Simulation summary

- Mg3Hf2ZrIr3Al3 [Imm2]: PBE0 shear modulus (Hill average) 74.60 GPa, Young's modulus (Hill average) 193.4 GPa, highest zone-centre vibration of the computed cell 374.5 cm⁻¹, energy of mixing from MgZrIrAl and MgHfIrAl in the F-43m structure -0.146 meV/atom, Poisson's ratio (Hill average) 0.296, longitudinal speed of sound in a polycrystal 5.074 km/s
- MnAl [#221], under biaxial strain of -1.6% in the (110) plane: r2SCAN lowest optical phonon at the zone centre (negative if imaginary) 307.4 cm⁻¹